Calculated properties

| compound | case | theory | remark | result |
|---|---|---|---|---|
| amorphous Ga-Zn-O with Ga:Zn = 1:1 | O atom (bonded to 1 Ga and 3 Zn; 3.23 Å from the defect) at an O vacancy holding one H (charge +1; as H on metal; the missing O was bonded to 1 Ga and 2 Zn; nearest metals Zn at 1.7 Å, Zn at 2.0 Å, Ga at 2.9 Å, Ga at 3.0 Å and Ga at 3.4 Å) | HSE06 on r²SCAN geometries | such values missed their lab check; a learned potential made the glass | quadrupole coupling C_Q of ¹⁷O 2.29 MHz |
| amorphous In-Ga-Zn oxide (In:Ga:Zn = 4:1:1) | O atom (bonded to 3 In and 1 Ga; 3.37 Å from the defect) at an O vacancy holding two H (charge +2; as one H on metal and a hydroxyl; the missing O was bonded to 4 In; nearest metals In at 2.1 Å, In at 2.3 Å, In at 2.5 Å, In at 2.6 Å and Ga at 3.3 Å) | LAK on r²SCAN geometries | such values missed their lab check; a learned potential made the glass | quadrupole coupling C_Q of ¹⁷O -2.35 MHz |
| amorphous In-Zn oxide (In:Zn = 5:1) | O atom (bonded to 2 In and 1 Zn; 3.86 Å from the defect) at two interstitial H from a split H2 (charge 0; as one H on metal and a hydroxyl; the metals nearest to either H are In at 1.8 Å, Zn at 2.3 Å, Zn at 2.4 Å, In at 2.8 Å and In at 2.8 Å) | HSE06 on r²SCAN geometries | such values missed their lab check; a learned potential made the glass | quadrupole coupling C_Q of ¹⁷O 4.95 MHz |
| amorphous In-Ga-Zn-O (In:Ga:Zn = 1:4:1) | O atom (bonded to 1 In and 2 Ga; 2.43 Å from the defect) at an O vacancy (charge +2; the missing O was bonded to 3 Ga; nearest metals Ga at 1.6 Å, Ga at 2.3 Å, Ga at 3.0 Å, Ga at 3.2 Å and Ga at 3.3 Å) | r2SCAN meta-GGA | such values missed their lab check; a learned potential made the glass; includes a lasting rearrangement of the glass; the sign means little, as η is near 1 | quadrupole coupling C_Q of ¹⁷O -6.01 MHz; field-gradient asymmetry η 0.95 |
| amorphous Ga-Zn oxide (Ga:Zn = 2:1) | O atom (bonded to 2 Ga and 2 Zn; to 1 Ga and 2 Zn without the defect; 2.54 Å from the defect) at interstitial H (charge -1; as H on metal; nearest metals Ga at 1.6 Å, Zn at 2.5 Å, Zn at 3.0 Å, Zn at 3.1 Å and Zn at 3.2 Å) | LAK on r²SCAN geometries | such values missed their lab check; a learned potential made the glass; usually not the lowest form at this charge | quadrupole coupling C_Q of ¹⁷O -3.30 MHz |
| amorphous In-Ga-O with In:Ga = 1:2 | O atom (bonded to 3 Ga; 3.95 Å from the defect) at interstitial H (charge +1; as a hydroxyl; nearest metals Ga at 2.6 Å, Ga at 2.6 Å, Ga at 2.7 Å, Ga at 3.1 Å and In at 3.3 Å) | HSE06 on r²SCAN geometries | such values missed their lab check; a learned potential made the glass; includes a lasting rearrangement of the glass | quadrupole coupling C_Q of ¹⁷O 6.05 MHz |
| amorphous In-Ga oxide (In:Ga = 1:5) | O atom (bonded to 3 Ga at 1.86 to 1.91 Å) (the higher in coupling of 2 such), defect-free, quenched sample 8 | r²SCAN with semicore states | such values missed their lab check; a learned potential made the glass | quadrupole coupling C_Q of ¹⁷O 6.44 MHz |
| amorphous Ga-Zn oxide (Ga:Zn = 5:1) | O atom (bonded to 3 Ga; 2.16 Å from the defect) at an O vacancy holding one H (charge +1; as H on metal; the missing O was bonded to 3 Ga; nearest metals Ga at 1.8 Å, Ga at 1.8 Å, Ga at 2.0 Å, Zn at 2.9 Å and Ga at 3.0 Å) | HSE06 on r²SCAN geometries | such values missed their lab check; a learned potential made the glass | quadrupole coupling C_Q of ¹⁷O 5.18 MHz |
| low-density a-InGaZnO₄ (ρ = 4.75 g/cm³) | O atom (bonded to 2 In and 1 Ga; 3.88 Å from the defect) at an O vacancy with one H 4.3 Å away (charge +1; as H on metal; the missing O was bonded to 2 In and 1 Ga; the metals nearest to the vacant site are Ga at 1.9 Å, In at 2.4 Å, In at 2.9 Å, Zn at 3.3 Å and Zn at 4.0 Å) | LAK on r²SCAN geometries | such values missed their lab check; a learned potential made the glass | quadrupole coupling C_Q of ¹⁷O 2.97 MHz |
| amorphous In-Ga-Zn oxide (In:Ga:Zn = 3:2:1) | O atom (bonded to 3 In and 1 Ga at 1.86 to 2.40 Å), defect-free, quenched sample 5 | LAK on r²SCAN geometries | such values missed their lab check; a learned potential made the glass | quadrupole coupling C_Q of ¹⁷O 2.37 MHz |
| amorphous In-Ga-O with In:Ga = 3:1 | O atom (bonded to 2 In and 1 Ga; to 1 In and 2 Ga without the defect; 2.43 Å from the defect) at interstitial H (charge -1; as a hydroxyl; nearest metals Ga at 2.3 Å, In at 2.6 Å, In at 2.8 Å, Ga at 3.0 Å and In at 3.3 Å) | HSE06 on r²SCAN geometries | such values missed their lab check; a learned potential made the glass; the structure isn't a minimum in HSE06; it may ionize in a larger cell; metals trap two of the electrons, and in HSE06 such forms are almost never as stable as charge +1; includes a lasting rearrangement of the glass; the sign means little, as η is near 1 | quadrupole coupling C_Q of ¹⁷O 5.56 MHz |
| amorphous In-Ga-Zn-O (In:Ga:Zn = 2:1:3) | O atom (bonded to 1 In, 1 Ga and 2 Zn at 1.84 to 2.25 Å), defect-free, quenched sample 6 | r²SCAN with semicore states | such values missed their lab check; a learned potential made the glass; the sign means little, as η is near 1 | quadrupole coupling C_Q of ¹⁷O 2.08 MHz |
| amorphous Ga-Zn-O with Ga:Zn = 1:5 | O atom (bonded to 2 Ga and 2 Zn at 1.87 to 2.21 Å), defect-free, quenched sample 6 | r²SCAN with semicore states | such values missed their lab check; a learned potential made the glass | quadrupole coupling C_Q of ¹⁷O -1.92 MHz |
| amorphous In-Ga-Zn-O (In:Ga:Zn = 2:3:1) | O atom (bonded to 1 In and 2 Ga; 3.76 Å from the defect) at interstitial H (charge -1; as a hydroxyl; nearest metals Zn at 2.4 Å, In at 2.5 Å, In at 2.5 Å, Ga at 2.7 Å and Ga at 2.7 Å) | LAK on r²SCAN geometries | such values missed their lab check; a learned potential made the glass; metals trap two of the electrons, and in HSE06 such forms are almost never as stable as charge +1 | quadrupole coupling C_Q of ¹⁷O 3.72 MHz |
| amorphous In-Zn-O with In:Zn = 2:1 | O atom (bonded to 2 In and 1 Zn; to 3 In and 1 Zn without the defect; 3.01 Å from the defect) at an O vacancy (charge 0; the missing O was bonded to 3 In; nearest metals In at 1.3 Å, In at 1.7 Å, In at 3.4 Å, Zn at 3.5 Å and In at 3.5 Å) | LAK on r²SCAN geometries | such values missed their lab check; a learned potential made the glass; the structure isn't a minimum in HSE06; it may ionize in a larger cell; includes a lasting rearrangement of the glass | quadrupole coupling C_Q of ¹⁷O 2.33 MHz |
| amorphous In-Zn-O with In:Zn = 1:2 | O atom (bonded to 1 In and 3 Zn; 2.83 Å from the defect) at an O vacancy holding one H (charge -1; as H on metal; the missing O was bonded to 3 In and 1 Zn; nearest metals In at 2.2 Å, In at 2.2 Å, Zn at 2.3 Å, In at 2.3 Å and In at 3.1 Å) | r2SCAN meta-GGA | such values missed their lab check; a learned potential made the glass; it may ionize in a larger cell; metals trap two of the electrons, and in HSE06 such forms are almost never as stable as charge +1 | quadrupole coupling C_Q of ¹⁷O 1.27 MHz; field-gradient asymmetry η 0.78 |
| amorphous In-Ga-O with In:Ga = 2:1 | O atom (bonded to 4 In; 3.44 Å from the defect) at an O vacancy (charge 0; the missing O was bonded to 1 In and 2 Ga; nearest metals In at 1.5 Å, Ga at 1.9 Å, In at 3.2 Å, Ga at 3.2 Å and Ga at 3.4 Å) | LAK on r²SCAN geometries | such values missed their lab check; a learned potential made the glass; includes a lasting rearrangement of the glass | quadrupole coupling C_Q of ¹⁷O 0.73 MHz |
| amorphous In-Ga-Zn oxide (In:Ga:Zn = 1:3:6) | O atom (bonded to 1 Ga and 3 Zn; 2.65 Å from the defect) at an O vacancy holding one H (charge -1; as H on metal; the missing O was bonded to 2 Ga and 1 Zn; nearest metals Ga at 1.7 Å, Zn at 1.9 Å, Ga at 2.5 Å, Zn at 3.2 Å and Ga at 3.3 Å) | r2SCAN meta-GGA | such values missed their lab check; a learned potential made the glass; it may ionize in a larger cell; metals trap two of the electrons, and in HSE06 such forms are almost never as stable as charge +1 | quadrupole coupling C_Q of ¹⁷O 3.27 MHz; field-gradient asymmetry η 0.56 |
| amorphous Ga-Zn-O with Ga:Zn = 1:2 | O atom (neighbours Zn at 1.95 Å (which has 4 O), Zn at 1.98 Å (3 O), Ga at 2.00 Å (4 O), Zn at 2.10 Å (4 O); 2.28 Å from the defect) at an O vacancy (charge 0; the missing O was bonded to 2 Ga and 2 Zn; nearest metals Ga at 1.5 Å, Zn at 1.5 Å, Ga at 1.9 Å, Zn at 2.9 Å and Ga at 3.5 Å) | HSE06 on r²SCAN geometries | such values missed their lab check; a learned potential made the glass | quadrupole coupling C_Q of ¹⁷O -4.04 MHz; field-gradient asymmetry η 0.21 |
| amorphous form of In₂O₃ | O atom (bonded to 3 In; to 4 In without the defect; 3.64 Å from the defect) at an O vacancy with one H 2.5 Å away (charge -1; as H on metal; the missing O was bonded to 3 In; the metals nearest to the vacant site are In at 1.7 Å, In at 2.0 Å, In at 2.5 Å, In at 3.3 Å and In at 4.0 Å) | HSE06 on r²SCAN geometries | such values missed their lab check; a learned potential made the glass; it may ionize in a larger cell; metals trap two of the electrons, and in HSE06 such forms are almost never as stable as charge +1; the sign means little, as η is near 1 | quadrupole coupling C_Q of ¹⁷O 3.89 MHz |